Task: estimate the r2SCAN result for lithium lanthanum germanide (LiLaGe₂) (Pnma, No. 62).
Answer: main component Vzz of the EFG tensor at Li -0.03 ×10²¹ V/m², main component Vzz of the EFG tensor at La 9.56 ×10²¹ V/m², asymmetry parameter η of the La EFG tensor 0.76, absolute value of the nuclear quadrupole coupling constant of lanthanum 47.6 MHz and max. NQR freq. (La) 9.57 MHz